Simulation summary

| crystal | symmetry | case | functional | remark | result |
|---|---|---|---|---|---|
| LaRu | P63/mmc | neutral O interstitial, 32-atom cell, from the pure elements | MACE-MPA-0 (machine-learned potential) | - | defect formation enthalpy ΔH_f -3.40 eV |
| K2Pb2O3 | I213 | Ga substituting for Pb, 1 in 8 | HSE06 | doubtful: it includes the strain energy of another functional's geometry | ΔE_sub -0.16 eV |